Calculated properties

WP2 (space group C2/m), (010) surface, 6.3 Å film by r²SCAN -> electronic density of states near the Fermi level (within about 0.2 eV) 0.518 states/eV per atom
Hf1 N1 Zr2 (space group Cmc21, #36) by r²SCAN -> electronic density of states near the Fermi level (within about 0.2 eV) 0.590 states/eV per atom
NiO2F (space group C2221), (110) surface, 7.9 Å film by HSE (remark: doubtful: the run may have ended in a false, metastable or unconverged electronic or spin state) -> electronic density of states near the Fermi level (within about 0.2 eV) 0.281 states/eV per atom, spin polarisation of the electronic states near the Fermi level -62.30 %
(001)-oriented Mn5 Nb6 Ru1 surface (space group Immm, #71), film thickness 12.9 Å by HISS -> electronic density of states near the Fermi level (within about 0.2 eV) 0.368 states/eV per atom
(100)-oriented Ge1 La1 N1 Ru2 surface (space group Cmcm, #63), film thickness 5.9 Å by rev-vdW-DF2 -> electronic density of states near the Fermi level (within about 0.2 eV) 0.738 states/eV per atom
Pt1 V7 (space group I4/mmm, #139) by TASK -> electronic density of states near the Fermi level (within about 0.2 eV) 0.666 states/eV per atom
As1 Sn2 Te1 (space group R-3m, #166) by v2-sregTM -> electronic density of states near the Fermi level (within about 0.2 eV) 0.571 states/eV per atom, average vF 6.824 10⁵ m/s
Hf1 S6 Ta1 Zr1 (space group Cm, #8), 2D form, number of layers: 1 by DFT-LDA -> electronic density of states near the Fermi level (within about 0.2 eV) 0.340 states/eV per atom
(001)-oriented Ir3 W1 surface (space group Pmmn, #59), film thickness 9.6 Å by r²SCAN -> electronic density of states near the Fermi level (within about 0.2 eV) 0.963 states/eV per atom
Sc2N (space group I41/amd), (001) surface, 11.8 Å film by SCAN+rVV10 -> electronic density of states near the Fermi level (within about 0.2 eV) 0.954 states/eV per atom
RuCoCu, (10-10) film, about 9 Å thick, with Pd for the outermost Cu by GGA-PBEsol -> electronic density of states near the Fermi level (within about 0.2 eV) 1.271 states/eV per atom, spin polarisation of the electronic states near the Fermi level -0.09 %, maximum site-projected spin moment 1.712 μB
C1 W2, (11-20) thin film, ≈10-Å-thick layer by r²SCAN -> electronic density of states near the Fermi level (within about 0.2 eV) 0.580 states/eV per atom
(10-10)-oriented Co1 Cu1 Sn6 surface (space group R-3, #148), film thickness 3.5 Å by GGA-PBEsol -> electronic density of states near the Fermi level (within about 0.2 eV) 0.552 states/eV per atom
(100)-oriented B3 W2 surface (space group Imm2, #44), film thickness 12.1 Å by r²SCAN -> electronic density of states near the Fermi level (within about 0.2 eV) 0.242 states/eV per atom
Rh5Ge3, (100) film, about 14 Å thick, with Au for the outermost Rh by r²SCAN -> electronic density of states near the Fermi level (within about 0.2 eV) 0.463 states/eV per atom
V4SnC2Se (space group P-6m2), (11-20) surface, 4.6 Å film by HISS -> electronic density of states near the Fermi level (within about 0.2 eV) 0.306 states/eV per atom
(11-20)-oriented C2 P2 Ti1 V3 surface (space group P3m1, #156), film thickness 6.1 Å by v2-sregTM -> electronic density of states near the Fermi level (within about 0.2 eV) 0.676 states/eV per atom
ordered HfS1.5Te0.5 (space group Pm, #6) by DFT-LDA -> electronic density of states near the Fermi level (within about 0.2 eV) 0.098 states/eV per atom
(110)-oriented Au2 Mg1 Y1 surface (space group P4/mmm, #123), film thickness 9.6 Å by MS0 (remark: doubtful) -> electronic density of states near the Fermi level (within about 0.2 eV) 0.580 states/eV per atom
(010)-oriented Co5 Pt6 W1 surface (space group Cmmm, #65), film thickness 11.3 Å by GGA-PBEsol -> electronic density of states near the Fermi level (within about 0.2 eV) 1.201 states/eV per atom, spin polarisation of the electronic states near the Fermi level -61.62 %, maximum site-projected spin moment 1.884 μB
Y5RhPd4 (space group P4/mmm), (110) surface, 9.8 Å film by MS-B86bl -> electronic density of states near the Fermi level (within about 0.2 eV) 0.611 states/eV per atom
(010)-oriented La1 O4 Sr1 surface (space group Cm, #8), film thickness 6.1 Å by HISS -> electronic density of states near the Fermi level (within about 0.2 eV) 0.644 states/eV per atom
Zr2InAl (space group I4/mmm), (100) surface, 4.3 Å film by optB88-vdW -> electronic density of states near the Fermi level (within about 0.2 eV) 1.756 states/eV per atom
(100)-oriented Ge2 Hf1 Ni1 surface (space group P4/nmm, #129), film thickness 9.5 Å by BLYP -> electronic density of states near the Fermi level (within about 0.2 eV) 0.624 states/eV per atom